First-principles data

| Formula | Symmetry | Case | Method | Remark | Surface energy σ [J m-2] |
|---|---|---|---|---|---|
| Ca2AlSi | Amm2 | (010) surface, 19.9 Å film | r2SCAN | - | 0.97 |
| orthorhombic PtY3 | Pnma | (100) surface, 7.0 Å film | HSE06 | doubtful: it includes the strain energy of another functional's geometry | 1.02 |
| tetragonal ordered PbS0.6Se0.4 | I4/mmm | (110) surface, 12.0 Å film | r2SCAN | - | 0.18 |
| orthorhombic AlV5 | Cmmm | (100) surface, 4.3 Å film | LDA | doubtful: it includes the strain energy of another functional's geometry | 2.61 |
| cubic Zn2Ni6C | Fm-3m | (111) surface, 16.6 Å film | HSE06 | doubtful: it includes the strain energy of another functional's geometry | 2.09 |
| tetragonal Nb5S2 | I4/mmm | (110) surface, 11.8 Å film | r2SCAN+rVV10 | - | 1.85 |
| hexagonal PtNbGe | P-6m2 | (11-20) surface, 6.5 Å film | MS-PBEl | doubtful: it includes the strain energy of another functional's geometry | 1.73 |
| GaAlN2 | Pna21 | (010) surface, 9.4 Å film | PBEsol | - | 2.15 |
| monoclinic B4P2AsSb | Cm | (010) surface, 8.4 Å film | PET-MAD-S 1.6 (machine-learned potential) | - | 1.58 |
| cubic RaF2 | Fm-3m | (110) surface, 4.5 Å film | r2SCAN | - | 0.41 |
| tetragonal NiGe | P4/nmm | (001) surface, 14.4 Å film | r2SCAN+rVV10 | - | 1.60 |
| monoclinic NbBiO4 | C2/c | (010) surface, 11.2 Å film | HSE06 | - | 0.76 |
| cubic AuPdYMg | F-43m | (110) surface, 11.9 Å film | r2SCAN | - | 1.05 |
| orthorhombic MnInScSe3 | Cmcm | (110) surface, 3.7 Å film | r2SCAN | not the ground state; doubtful: it includes the strain energy of another functional's geometry | 0.56 |
| Na3Bi | P-3c1 | (0001) surface, 14.4 Å film | r2SCAN+D4 | - | 0.30 |
| cubic Al2NiPt | Fm-3m | (110) surface, 4.2 Å film | PBEsol | - | 1.59 |
| hexagonal SnCa3 | P63/mmc | (0001) surface, 11.1 Å film | r2SCAN | - | 0.72 |
| orthorhombic NiTi3 | Cmcm | (001) surface, 4.1 Å film | SevenNet-l3i5 (machine-learned potential) | - | 1.18 |
| orthorhombic HfCa2O4 | Pbam | (100) surface, 5.7 Å film | r2SCAN+SOC | - | 1.62 |
| hexagonal SnPd2 | P-62m | (10-10) surface, 12.8 Å film | PBEsol | - | 1.47 |
| trigonal Hf2ScN3 | P-3m1 | (10-10) surface, 11.0 Å film | HSE06 | doubtful: it includes the strain energy of another functional's geometry | 3.04 |
| rhombohedral SnSc2N | R-3m | (11-20) surface, 9.8 Å film | SevenNet-l3i5 (machine-learned potential) | - | 0.94 |
| orthorhombic Ni2Sc3Mg2 | Cmmm | (110) surface, 10.8 Å film | PET-OMat-S (machine-learned potential) | - | 1.20 |
| monoclinic Sn2CuPdLa | P21/m | (010) surface, 11.1 Å film | PBEsol | - | 1.12 |
| rhombohedral ZnRh2Ba | R-3m | (11-20) surface, 8.8 Å film | PBEsol | - | 1.22 |
| hexagonal SnNiLa3 | P63/mmc | (10-10) surface, 12.8 Å film | HSE06 | doubtful: it includes the strain energy of another functional's geometry | 0.60 |
| tetragonal CdZr | P4/nmm | (110) surface, 4.3 Å film | HSE06 | doubtful: it includes the strain energy of another functional's geometry | 1.31 |
| tetragonal Hg2Cd2MgSe5 | I-4m2 | (100) surface, 6.5 Å film | WC | - | 0.37 |
| tetragonal Bi3La | I4/mmm | (100) surface, 11.8 Å film | r2SCAN | - | 0.55 |
| tetragonal AlZn3Ca | I4mm | (100) surface, 4.2 Å film | r2SCAN | - | 0.97 |
| orthorhombic La3GeS2 | Immm | (001) surface, 6.3 Å film | PET-OMat-S (machine-learned potential) | - | 0.78 |
| tetragonal ordered Hg0.6Zn0.4Te | I-4m2 | (100) surface, 6.7 Å film | MACE-MPA-0 (machine-learned potential) | - | 0.14 |